DFT results

r2SCAN+rVV10 run on clean (111) surface of aluminum, surface Al atom (bonded to 6 Al, and to Cl and Mo of the adsorbate; 0.3 Å above the adsorbate-free surface's top heavy atom) beside the adsorbed product of the step MoCl5 → MoCl4* + Cl*, surface coverage 0.91 nm⁻² (remark: the product may have lower forms) finished: shortest bond length Al-Al = 2.82 Å, longest bond length Al-Al = 2.88 Å, bond length Al-Cl (to the adsorbate) = 2.31 Å, bond length Al-Mo (to the adsorbate) = 2.95 Å